Calculated properties

When BaSiO3 in P212121 is calculated with r2SCAN with spin-orbit coupling, ΔSCF scaled to measurement, the photon energy of the A-band absorption of divalent lead is 4.75 eV.